DFT results

Compound	Space group	System	Method	Remark	Result
pyrochlore La2Sn2O7	-	-	r²SCAN	-	largest eigenvalue of κ_lat (r2SCAN, phonon BTE, T = 300 K) 7.44 W/mK
V4SiN3	Cmcm	-	r²SCAN	-	net magnetic moment μ 0.0 Bohr magnetons per atom
Rb3Tl3Bi2	Cmcm	(021) face	r²SCAN	-	surface energy per unit area 0.2 J/m^2
Ba2NbO4	I4/mmm	-	PBEsol, from the Fermi surface	-	average plasma frequency 3.17 eV
LaYCr2O8	I-4m2	-	Meep, on r2SCAN+U with the gap of HSE06	-	wire-grid polarizer extinction ratio at 365 nm 0.6 dB; wire grid polarizer transmission (365 nm) 94 %
Sr2P2Se6	P2_1/c	-	Slack's formula on r2SCAN+rVV10's elastic constants	-	lattice thermal conductivity at room temperature from the Slack model 0.965 W/mK
V3N2	R-3c	(01-12) surface	r²SCAN	-	electron work function 3.4 eV
PtInGe	P4/nmm	(100) face	r2SCAN+rVV10	-	electron work function 4.6 eV
DyHfB4	P6/mmm	-	r2SCAN with the coupling to phonons	-	r2SCAN Sommerfeld coefficient 3.73 mJ/(mol K²)
Y3HfN4	Cmmm	-	r²SCAN	-	crystal density 7.61 g/cm³; energy relative to competing phases 10 meV/atom; N(EF) 0.14 per eV per atom
Ag3Te2	P-42_1m	-	r²SCAN	-	crystal density 7.34 g/cm³; energy relative to competing phases 28 meV/atom; E_coh per atom 2.69 eV/atom; N(EF) 0.86 per eV per atom
Ga5P3Te3	Pmm2	(010) face	r²SCAN	-	electron work function 4.5 eV
Mn5B3	I4/mcm	-	r²SCAN	-	compression modulus 194 GPa
TlLaF4	Pnma	temperature: 900, bands: hse06, carriers: electrons, doping: 19	strained cells' levels (r2SCAN, without spin-orbit coupling)	-	electron DP constant 3.0 eV
CsTm2Cu3Se5	Cmcm	-	r²SCAN	4f moments left out	net magnetic moment μ 0.0 Bohr magnetons per atom
Na2Ti6O13	C2/m	-	r2SCANh	-	electronic dielectric constant 4.49; frequency of the lowest Γ-point optical mode 59 cm^-1; highest phonon frequency at Γ with the non-analytical term correction 1024 cm^-1